formula  space group  system  observed  functional  remark  result
gas-phase reaction GeCl3(NiPr2) → GeHCl3 + iPrN=CMe2  -  -  -  ωB97M-V//PBE0-D3(BJ)  not checked against measurements  ΔH^‡(298 K), single step 262.0 kJ/mol; one-step activation free energy at 298 K and 1 bar 264 kJ/mol; one-step activation free energy at 500 K and 1 bar 265 kJ/mol; one-step activation free energy at 700 K and 1 bar 266 kJ/mol
elemental silicon (Si)  -  Fe in an interstitial position, M_tot = 3 μ_B at q = +1, M_tot = 2 μ_B at q = 0  Si (Fd-3m): defect level above the valence band 0.4 eV (single crystal, for Fe, interstitial, donor), defect level below the conduction band 0.8 eV (for Fe, donor (+/0), interstitial)  DD-r²SCAN  this level is far from its measurements  (1+/0) CTL above the VBM 0.51 eV; (1+/0) CTL below the CBM 0.64 eV
La-doped wurtzite AlN with La on 25% of cation sites  -  0 GPa, one Al36La12N48 quasirandom supercell, spatially uniform +P to −P switching through P6_3/mmc  -  r²SCAN  the same calculation in r2SCAN+rVV10 missed its lab check; real films switch at far lower fields  ideal coercive field from the steepest point of the switching energy profile, forward 36.8 MV/cm; Ec,int from the path's maximum slope, backward direction 29.9 MV/cm
β2(2×4) reconstruction of otherwise bare GaAs(001)  -  reaction Al(CH3)2* → AlCH3* + CH3(g) (desorption of a radical) at a surface As atom at the trench's edge, 2.55 nm² slab cell  -  HSE06-D3(BJ)//r²SCAN+rVV10  not checked against measurements; includes a rearrangement of the surface; the surface rearranged as it relaxed  desorption energy (E_des) 3.41 eV
elemental ruthenium (Ru)  Fm-3m, no. 225  Sc substituting for Ru at an intrinsic stacking fault (ISF) on (111), with respect to the same site in the bulk  -  r²SCAN (VASP)  not checked against measurements  E_seg (hexagonal stacking, 1.1 Å from the fault midplane) 0.455 eV; relative energy of the site with local cubic stacking at a distance of 3.2 Å from the middle of the fault 0.075 eV; relative energy of the site with local cubic stacking at a distance of 5.4 Å from the middle of the fault -0.113 eV; relative energy of the site with local cubic stacking at a distance of 9.8 Å from the middle of the fault -0.021 eV
bimolecular gas-phase exchange WCl6 + AlH3 → WHCl5 + AlH2Cl  -  -  -  r²SCAN-D4//ωB97X-D3(BJ)  not checked against measurements; part of the path wasn't followed, so the barrier may be higher  ΔH‡ (298 K, singlet, vs. separated reactants) 13.9 kJ/mol
gaseous RhBr2⁻  -  triplet, anion of: rhodium dibromide  -  PBE0-D3(BJ)//ωB97X-D3(BJ)  the singlet is spin-contaminated, so the true gap is probably about twice this  triplet-to-singlet electronic energy change 0.40 eV
gaseous Zn(OEt)  -  name: ethoxozinc  -  ωB97M-V//ωB97X-D3(BJ)  the ion is at best metastable  energy change on structural relaxation of the cation after vertical ionization -0.17 eV
gas-phase dissociation AlCl3(SMe2) → AlCl3 + Me2S  -  -  -  ωB97M-V//ωB97X-D3(BJ)  not checked against measurements  0 K bond dissociation energy 1.25 eV
amorphous oxide with a metal composition of In:Ga:Zn = 1:4:1  -  O atom (bonded to 2 In, 1 Ga and 1 Zn; 3.63 Å from the defect) at an O vacancy (charge +2; the missing O was bonded to 2 In and 1 Ga; nearest metals Ga at 2.2 Å, In at 2.5 Å, In at 2.6 Å, Ga at 3.1 Å and In at 3.4 Å)  -  r²SCAN  not checked against measurements; a learned potential made the glass; without the cell's charged background, about 0.2 eV higher per unit of positive charge; with the core hole its sign may differ  initial-state O 1s binding energy relative to the average for oxygen in the defect-free film 0.32 eV; initial-state O 1s core-level shift (CLS) from the same atom's binding energy in the pristine structure 0.09 eV
SiHCl2 adsorbed on Si-terminated hexagonal MoSi2(10-11)  -  -  -  r²SCAN+rVV10//rev-vdW-DF2  the same calculation in rev-vdW-DF2 missed its lab check; some starts fell apart, so it may be short-lived  ΔE_form with HCl, SiH4 and H2 gases as the energy reference -2.35 eV
initially bare monoclinic HfO2(-111), then modified (added HCl: 3.1 per nm²)  -  recoil ejection of Cl from the surface, chlorine at the very top of the slab, attached through 1 Cl–Hf bond, recoiling perpendicularly outward, 0 K, 1.31 nm² cell  -  r²SCAN molecular dynamics  not checked against measurements; the fragment may still share charge with the slab where its flight was stopped; from the kinematics of one elastic head-on hit from behind, so not a sputtering threshold  min. He ion impact energy for threshold recoil 16.3 eV; min. Ne ion impact energy for threshold recoil 6.44 eV; min. Ar ion impact energy for threshold recoil 5.97 eV; min. Kr ion impact energy for threshold recoil 7.12 eV; min. Xe ion impact energy for threshold recoil 8.89 eV; electron energy Ee required to produce the threshold recoil in a head-on elastic collision 88.5 keV
isolated neutral Mg–Zr diatomic system  -  lowest-lying state found, measured from the free-atom dissociation limit  -  scalar-relativistic r²SCAN  not checked against measurements; r2SCAN's free Zr atom has a configuration that isn't the lowest in CCSD(T)  V(r = 0.9 Å) 140.6 eV; V(r = 1 Å) 97.51 eV; V(r = 1.1 Å) 66.69 eV; V(r = 1.2 Å) 45.42 eV; V(r = 1.3 Å) 31.01 eV; V(r = 1.4 Å) 21.40 eV
amorphous InGaZnO4 (cooled at 270 K/ps)  -  O atom (bonded to 1 In and 2 Ga; to 2 In and 2 Ga without the defect; 2.71 Å from the defect) at an O vacancy holding one H (charge -1; as H on metal; the missing O was bonded to 2 In and 2 Ga; nearest metals Ga at 2.1 Å, In at 2.4 Å, Ga at 2.4 Å, In at 2.8 Å and In at 3.2 Å)  -  HSE06 on r²SCAN geometries  such values missed their lab check; a learned potential made the glass; it may ionize in a larger cell; metals trap two of the electrons, and in HSE06 such forms are almost never as stable as charge +1; includes a lasting rearrangement of the glass  ¹⁷O quadrupole coupling constant (C_Q) 3.43 MHz
Hf(NH2)4 → Hf(NH2)3 + NH2 (gas phase)  -  -  -  r²SCAN-D4//ωB97X-D3(BJ)  not checked against measurements  0 K bond dissociation energy 4.35 eV
ruthenium-electrode stack, Ru(0001)/a-HfO2/Ru(0001), with one oxygen vacancy  -  N = 10.5×10¹³ cm⁻², a-HfO2 site coordinated to 3 Hf, 3.3 Å from the electrode's outermost plane at interface 1  -  GGA-PBEsol  one site in one model  Bader electrons gained by the electrode from the defect 0.64
Mo in place of one Ni atom 3.8 Å below the Si-terminated NiSi2(111) surface  -  -  -  rev-vdW-DF2  -  h_Mo above the clean-surface top atomic plane -3.77 Å; off-center displacement of Mo 0.04 Å; minimum Mo–Si interatomic distance 2.44 Å; Bader net atomic charge Q(Mo) -0.30 e; largest host-lattice atomic displacement u_max 0.22 Å
gallium mononitride (GaN)  -  Nb-for-Ga substitution, M_tot = 1 μ_B at q = +1, M_tot = 2 μ_B at q = 0  -  DD-r²SCAN + one-dimensional multiphonon theory with HSE06 coupling  other routes probably dominate; such values missed their lab check badly, and real capture can be far faster  direct multiphonon electron capture cross-section at 300 K, charge state +1 3.7e-16 cm²
hydroxylated bixbyite Y2O3(111) surface with 3.1 bridging OH groups per nm²  -  surface Y atom (bonded to 5 O; 1.2 Å below the surface's top heavy atom; one of 3 alike)  -  HSE06 ΔSCF on r²SCAN+rVV10 geometries  its lab check passed, but had no case like this; its calibration, in a metal, may not carry over; less sure for a transition metal in a compound  Y 3d5/2 BE (vs. E_vac, one-point calibration to experiment) 160.13 eV
amorphous oxide with a metal composition of In:Ga:Zn = 4:2:3  -  O atom (bonded to 1 In, 2 Ga and 1 Zn; 2.31 Å from the defect) at interstitial H (charge -1; as H on metal; nearest metals Ga at 1.8 Å, In at 1.8 Å, Zn at 2.5 Å, In at 2.8 Å and Ga at 2.8 Å)  -  LAK on r²SCAN geometries  such values missed their lab check; a learned potential made the glass; usually not the lowest form at this charge  ¹⁷O quadrupole coupling constant (C_Q) -2.21 MHz
elementary step *SiH2I2 → *SiHI2 + *H on the Ni/Si-terminated (010) facet of NiSi in the cell setting with b < a < c  -  -  -  optB88-vdW//rev-vdW-DF2  the same calculation in rev-vdW-DF2 missed its lab check  reaction barrier measured from the adsorbed reactant 0.06 eV; transition-state energy relative to the gas-phase reactant -1.12 eV
polar orthorhombic (Pca21) ZrO2 with Ba on 3.12% of the cation sites and compensating vacancies on 1.56% of the O sites  -  +3% biaxial strain relative to the polar phase's (111) plane, lowest-energy orientation for this phase, one Zr31BaO63 SQS cell  -  r²SCAN+rVV10  not checked against measurements  theoretical band gap (counting any defect levels) 4.20 eV
the gas-phase dissociative ionization e⁻ + Fe(CO)3(OH2) → Fe(CO)2(OH2)⁺ + CO + 2 e⁻  -  -  -  B2GP-PLYP-D3(BJ)//ωB97X-D3(BJ)  not checked against measurements; spin-contaminated  thermochemical reaction threshold ΔE(0 K) 7.29 eV
TiN(111), with a full layer of O in the places of the next N  -  -  -  PBEsol ΔSCF on r²SCAN+rVV10 geometries  its lab check passed, but had no case like this; an idealized termination; its calibration, in a metal, may not carry over  bulk Ti 2p3/2 binding energy (interior line, referenced to the Fermi level, calibrated to one measured line) 454.76 eV
α-cristobalite SiO2(101) surface with 4.9 single silanol groups per nm²  -  C atom (in a molecule with no bond to the surface; bonded to H and 2 C; one of 5 alike) of intact adsorbed aniline, adsorption density 0.61 nm⁻²  -  r²SCAN ΔSCF on r²SCAN+rVV10 geometries  its lab check passed, but had no case like this  C 1s core ionization energy (relative to the vacuum level of the surface with no adsorbate, calibrated using one experimental peak) 290.22 eV
a-In-Zn-O (cation ratio In:Zn = 1:1)  -  Zn atom (bonded to 4 O at 1.92 to 2.04 Å), pristine, quenched model 1  -  r²SCAN  such values missed their lab check; a learned potential made the glass  C_Q(⁶⁷Zn) 18.5 MHz; electric field gradient asymmetry parameter 0.38
monolayer WSe2 capped with amorphous HfO2  -  O atom (bonded to 5 Hf at 2.06 to 2.69 Å; 4.1 Å into the amorphous HfO2 from the interface) in a stack  -  HSE06 on HSE06+D3(BJ) geometries  one small model of the interface  IAO atomic charge of oxygen in the electronic ground state -0.81 e
clean (110) facet of Mo  -  reaction MoOCl4 → MoOCl4* (between the inhibitors) at a full inhibitor layer of butanethiol (bound by BuSH → C4H9S* + ½ H2; 5.9 per nm²), lateral cell area: 1.54 nm²  -  r²SCAN+rVV10  not checked against measurements; the adsorbed precursor is ionized, so this holds only at about one per cell; the inhibitors move aside, over an unknown barrier; the top may be a constrained point on the way into the layer  energy barrier with respect to the adsorbed state 2.25 eV
wurtzite ZnO  P63mc  Zr on Zn's site  -  r²SCAN with HSE06 band edges  a further charge may be stable  maximum stable charge state 2 e; lowest thermodynamically stable charge state 0.00 e
near-interface C dangling bond with three Si neighbours in SiO2 on the polar 4H-SiC surfaces  -  0.8 Å into the 4H-SiC from interface 2, the C face, (000-1), of 4H-SiC against SiO2, total charge 0, reaction: C-H + HCl → C-Cl + H2  -  HISS + transition-state theory with a kT/h prefactor  one path at one site in one model; not checked against measurements  log10 of the zero-point-energy-corrected forward reaction frequency in Hz (s⁻¹) at 125 °C -71.5; log10 of the zero-point-energy-corrected forward reaction frequency in Hz (s⁻¹) at 400 °C -36.8; log10(k_rev/s⁻¹) with zero-point energy correction at 125 °C -41.1; log10(k_rev/s⁻¹) with zero-point energy correction at 400 °C -18.8
interstitial Sr atom in organosilicate glass (SiCOH) with a single methyl group per Si  -  εF = Eg/2, referenced to the VBM  -  HSE06 on r²SCAN geometries  not checked against measurements; the glass is a bond-switching model  q of the most stable charge state 2 e
isolated neutral He–Si diatomic system  -  most stable electronic state found, plus sign indicates excess positive charge on the Si side  -  scalar-relativistic r²SCAN  -  net electric dipole at a pair distance of 0.25 Å -1.35 D; net electric dipole at a pair distance of 0.3 Å -1.14 D; net electric dipole at a pair distance of 0.35 Å -1.00 D; net electric dipole at a pair distance of 0.4 Å -1.03 D; net electric dipole at a pair distance of 0.45 Å -1.15 D; net electric dipole at a pair distance of 0.5 Å -1.28 D